Computed values

WC gives a 2D form of Cd₂PbBr₆ (remark: doubtful: it includes the strain energy of another functional's geometry) an enthalpy of mixing from the two-dimensional end members PbBr₂ and CdBr₂ of the same structure type of 7.444 meV per atom.